crystal & symmetry & case & method & nearest-neighbor P-Si distance (charge state -5) [Å] \\
\hline
α-Si3N4 & P31c, No. 159 & P at an interstitial site (P_i) & DD-RSH-CAM & 2.19 \\